orthorhombic Rb2VIBr5 [Imm2, No. 44]; r²SCAN+U+rVV10; electric field gradient V_zz at V: 8.28 ×10²¹ V/m²; η_Q(V): 0.14; V quadrupolar coupling magnitude: 10.4 MHz; highest zero-field quadrupole resonance frequency of the V nuclei: 2.23 MHz; electric field gradient V_zz at I: 41.8 ×10²¹ V/m²; η_Q(I): 0.16
triclinic CdSn2F6·6H2O [P-1, No. 2]; r²SCAN+SOC; valence-band spin splitting: 0.00 meV; spin-splitting coefficient α_VB: 0.00 eV Å; CB spin splitting: 0.00 meV; linear spin-splitting coefficient of the conduction band: 0.00 eV Å